crystal	case	functional	remark	shift on doping of the fourth-lowest level into which the conduction band edge splits (majority spin) [eV]	spectral weight of the fourth-lowest level into which the conduction band edge splits (majority spin) [%]
V-doped 3C-SiC (F-43m) with 3.12% of the C sites substituted (1.5×10²¹ cm⁻³)	neutral dopant in a 3m configuration, repeated periodically, cell clamped at the dopant-free r2SCAN lattice, SO coupling ignored	TASK on r2SCAN geometries	not checked against measurements; the conduction band edge is ill-defined	0.739	14